Compound & Case & Method & Remark & Gibbs free energy increase at 25 °C between the two points that define the ωB97M-V barrier [kJ/mol] \\
\hline
H3O⁺-mediated Sc–N bond hydrolysis in Sc(OH)2(H2O)–NHSc(OH)2(H2O) (ScN cluster model) in aqueous solution & 3 additional explicit water molecules, 1 M etchant, hydrolysis & B3LYP-D4/C-PCM & this method missed its lab check; the metal has fewer neighbors than in many solids, so may react far more easily than its film; the metal may hold too few waters; ωB97M-V's barriers on metals are below measured ones; forms with a further bridge, which can be much lower, were left out & 52.8 \\
the aqueous cleavage of the Ge-H bond of GeH(GeH3)2-H (a cluster model of germanium) by water & 2 further explicit waters, in pure water, direct path with no adduct & B3LYP-D4/C-PCM & this method missed its lab check; ωB97M-V's barriers for Ge and SiGe are far above those from measured etch rates & 217.0 \\
Si–Si bond cleavage in the SiGeSn cluster model Si(SiH3)(SnH3)(OH)-SiH3 by HF2⁻ in aqueous solution & 3 extra explicit H2O, [etchant] = 1 M, associative pathway & B3LYP-D4/C-PCM & this method missed its lab check; B3LYP-D4 and ωB97M-V disagree, so the saddle may be misplaced & 119.0 \\
aqueous cleavage of the Si-F bond of Si(OSiH3)3-F (a cluster model of fluorinated SiO2) by H3PO4 & 3 extra explicit H2O, [etchant] = 1 M, associative pathway & B3LYP-D4/C-PCM & this method missed its lab check & 66.8 \\